Simulation summary

At the r2SCAN meta-GGA level, calcium zinc oxysulfide (P6_3mc, No. 186) shows a volume of 17 Å3/atom. At the r2SCAN meta-GGA level, ZrAgKF6 (P312, No. 149) (10 GPa) (remark: without LO-TO splitting) shows a highest optical phonon frequency at Γ of 608 1/cm. According to DFT (PBEsol), AlIrMnTa (F-43m, No. 216) (-0.75% uniaxial deformation along [111]) has a frequency of the lowest Γ-point optical mode (negative values denote imaginary frequencies) of 172.1 1/cm. According to DFT-LDA, MoCuAl2 (P4/mmm) has a frequency of the lowest Γ-point optical mode (negative values denote imaginary frequencies) of 165.3 1/cm. At the HSE06 hybrid DFT level, NbCuNa2S4 (I-42m, No. 121) shows a calculated band gap of 1.8 eV. According to GW (G0W0 from r2SCAN), AlSiP (P3m1, No. 156) (-4.5% uniaxial deformation along [0001]) has a calculated minimum vertical band gap of 2.218 eV. According to r2SCAN meta-GGA, HfTi4Mn (C2/m) (-2.4% biaxial strain in the (001) plane) has a frequency of the lowest Γ-point optical mode (negative values denote imaginary frequencies) of 110.7 1/cm. At the PET-OMat-S (machine-learned potential) level, CaAlIn (I4/mmm) shows a volume of 26 Å3/atom.